{"compound": "(110)-oriented tetragonal ordered MgSe₀.₅Te₀.₅ surface", "space_group": "P4/mmm", "system": "11.4 Å film", "method": "DFT-r2SCAN", "ionization energy [eV]": 5.48}